DFT results

Crystal & Case & Method & Remark & Mean ICOHP of the intact back bonds to Mg before the modification (surface O bonded to 1 H of the added atoms) [eV] & Mean ICOHP of the intact back bonds to Mg after the modification (surface O bonded to 1 H of the added atoms) [eV] \\
\hline
initially bare MgO(100), after adsorbing 2.8 HF per nm² & 1.41 nm² cell & r²SCAN+rVV10 & a rebuilt layer, which a real surface needn't reach; from a provisional projection & -1.45 & -1.14 \\